DFT results

mBJ predicts that Ta_Al in orthorhombic perovskite scandium aluminate (with 12.5% tantalum) has a total spin magnetic moment of the cell of 2 μB and a largest on-site spin moment of 1.101 μB.
optB88-vdW gives Bi substituting for Ge (next to 4 Si) in SiGe (P-4m2) (1 in 32) (remark: doubtful: it includes the strain energy of another functional's geometry) a substitution energy E_sub of 1.62 eV.